formula	space group	case	experiment	functional	result
LuSbO3	R-3	-	-	DFT (PBE)	density 5.49 g/cm³; cohesive energy 5.61 eV/atom
CeNiP2	Pmm2	-	-	DFT (r2SCAN)	density 6.33 g/cm³; cohesive energy 4.96 eV/atom; states at Fermi level 0.51 per eV per atom
BaLa2Ni2O7	I4/mmm	-	-	DFT (PBEsol)	density 7.21 g/cm³; states at Fermi level 0.27 per eV per atom
LiFeF$_4$	#8	-	-	r²SCAN+U	density 2.29 g/cm³; energy above competing phases 99 meV/atom
Ba$_9$Sr$_{40}$Zn$_{26}$	#10	-	-	DFT (r2SCAN)	density 3.41 g/cm³; energy above competing phases 13 meV/atom; cohesive energy 1.84 eV/atom; states at Fermi level 0.84 per eV per atom
Li$_4$OsO$_5$	#87	-	-	DFT (r2SCAN)	density 5.78 g/cm³; cohesive energy 4.68 eV/atom
K$_5$Mo$_3$Re$_8$O$_{31}$	#38	-	-	DFT (r2SCAN)	density 7.09 g/cm³; energy above competing phases 69 meV/atom; cohesive energy 5.52 eV/atom
SrRh$_2$Ge$_2$	#129	-	-	DFT (r2SCAN)	density 7.78 g/cm³; energy above competing phases 88 meV/atom; cohesive energy 4.85 eV/atom; states at Fermi level 0.45 per eV per atom
Sr3BrCl2F3	C2/m	-	-	DFT (PBE)	density 4.10 g/cm³; energy above competing phases 5 meV/atom; cohesive energy 4.59 eV/atom
NaLiCrO$_4$	#74	-	-	DFT (r2SCAN)	density 3.13 g/cm³; energy above competing phases 51 meV/atom; cohesive energy 4.55 eV/atom
BaSb$_2$O$_6$ (barium metaantimonate)	#162	-	-	DFT (r2SCAN)	density 5.56 g/cm³; cohesive energy 4.76 eV/atom
Cs2Se	Cmce	-	Cs2Se (phase not stated): density = 4.39 g/cm³ (pycnometric)	rev-vdW-DF2	density 4.00 g/cm³; energy above competing phases 91 meV/atom
Cu(NO3)2	C2/c	-	-	DFT (PBEsol)	density 2.10 g/cm³
TlAuSe$_2$	#14	-	-	r²SCAN+rVV10	density 8.62 g/cm³; energy above competing phases 22 meV/atom; cohesive energy 3.12 eV/atom
PdSeS	P21/c	-	-	DFT (r2SCAN)	density 5.55 g/cm³; energy above competing phases 10 meV/atom; cohesive energy 3.51 eV/atom
Co$_3$ScSnO$_8$	#166	nonmagnetic calculation	-	r²SCAN+U	density 5.44 g/cm³